DFT results

Cs2Na2TiTe4 [P42/mcm] was studied in HSE, where its calculated VBM–CBM gap equals 2.15 eV.

NbKN2 [No. 122] was studied in GGA-PBE, where its mass density equals 3.54 g/cm3, its ΔE vs. competing phases equals -175 meV per atom and its cohesive energy (E_coh) equals 5.42 eV per atom.

Within r²SCAN, Nb2Lu4K2Rb2O13 [No. 15] is found to have a net magnetization of 0.00 μ_B/atom.

Hf2NiSrO6 [No. 12] was studied in r2SCAN+U (remark: the magnetic order is undecided), where its net magnetization equals 0.20 μ_B/atom.

Within PBEsol, quasi-harmonic to first order, SrCs4Cl6 [No. 167] is found to have an average linear thermal expansion coefficient at 300 K (PBEsol) of 47.5 ppm/K and a GGA-PBEsol mean Grüneisen coefficient at 300 K of 1.75.

AcOI (actinium oxide iodide) [No. 129] was studied in HSE, where its calculated direct gap Eg^dir equals 4.81 eV.

Within r²SCAN, Rb2UF6 (dirubidium uranium hexafluoride) [No. 63] (remark: the magnetic order is undecided) is found to have a net magnetization of 0.22 μ_B/atom.

TaRb3Te5 [No. 176] was studied in r2SCAN+rVV10, where its formation energy equals -0.85 eV per atom.